HSE06 momentum matrix elements and transition energies run on AlN doped with phosphorus finished: radiative electron capture coefficient = 4.77 10⁻¹³ cm³/s
HSE06 momentum matrix elements and transition energies run on Al12Ga24N36 doped with carbon finished: radiative electron capture coefficient = 0.529 10⁻¹³ cm³/s